Calculated properties

crystal	case	method	remark	Franck–Condon (vertical) charge transition level, +1 → 0, above the Si0.75Ge0.25 valence band edge [eV]	structural relaxation energy after vertical charging, q = +1 to q = 0 [eV]	configuration coordinate displacement ΔQ for the +1/0 transition [amu^½ Å]
O vacancy in the near-interface region of SiO2 on strained Si0.75Ge0.25(110) (matched to Si)	2-coordinated site (all Si) in amorphous SiO2, 2.6 Å away from interface 2	HSE06 hybrid DFT	one site in one model; one charge is only metastable; the carrier is trapped on other atoms nearby; its rebonding leaves an atom further out short of a bond; this method missed its lab check; includes rebonding	0.99	2.30	16.2